Calculated properties

Within PET-OMAD-S (machine-learned potential), GaAlP2 in P2/m is found to have an E_form of -0.29 eV atom⁻¹.
Sr₂PtSe in R3̄m was studied in r²SCAN (remark: doubtful: two programs disagree under PBEsol), where its E_form equals -1.51 eV atom⁻¹.
Hf₄SnPN₂ in P6̄m2 was studied in HSE (remark: without LO-TO splitting), where its maximum zone-center phonon frequency (no LO-TO splitting) equals 514 cm⁻¹.
La₄SiGeS₂ in I4̄m2 was studied in GGA-PBEsol, where its bulk modulus B0 equals 70 GPa.
Within r²SCAN, Ti₃Ni₂Ga in P4/mmm (fixed Sc₃Ni₂Ga cell) is found to have a net magnetization of 0.55 μB/atom.
HgAt2 in P42/nmc was studied in RS-DDH, where its theoretical bandgap equals 1.33 eV.
GdPd₂In in Fm3̄m was studied in GGA-PBEsol (remark: without LO-TO splitting), where its maximum zone-center phonon frequency (no LO-TO splitting) equals 139 cm⁻¹.
Within HSE, Mo₂N (dimolybdenum nitride) in R3̄m (remark: without LO-TO splitting) is found to have a maximum zone-center phonon frequency (no LO-TO splitting) of 665 cm⁻¹.
SnSi₃ in P4̄m2 (external pressure of 2 GPa) was studied in r²SCAN, where its lowest zone-centre optic mode frequency (negative when imaginary) equals 102.7 cm⁻¹.
Within MACE-MPA-0 (machine-learned potential), HfTaGe in I4/mmm is found to have an atomic volume of 18.4 Å³/atom.
Ti₆HfNb₂In₃ in Cmmm (+1.2% equibiaxial strain in (001)) was studied in TASK, where its mean density of states in a window of roughly ±0.4 eV centred on EF equals 0.992 states/eV per atom.
ScSbSe in I4/mmm (fixed ScAsSe cell) was studied in HSE (remark: doubtful: the k-mesh, or the interpolation on it, may be too coarse), where its mean density of states in a window of roughly ±0.2 eV centred on EF equals 0.041 states/eV per atom.
Within GGA-PBEsol, LaSc₂Ga₂N₅ in R3̄m (remark: without LO-TO splitting) is found to have a maximum zone-center phonon frequency (no LO-TO splitting) of 611 cm⁻¹.
Within GGA-PBEsol, In₃AlP₂As₂ in P3m1 (uniaxial strain ∥ [11̄00]: -4.5%) (remark: without LO-TO splitting) is found to have a maximum zone-center phonon frequency (no LO-TO splitting) of 384 cm⁻¹.
Within PET-MAD-S 1.6 (machine-learned potential), W2ZnO4 in Fd-3m (-1.5% biaxial strain in the (111) plane) is found to have a lowest zone-centre optic mode frequency (negative when imaginary) of -493.9 cm⁻¹.
Mg₂Sn₂PAs₃ in C2 was studied in LAK, where its E_form equals -0.40 eV atom⁻¹.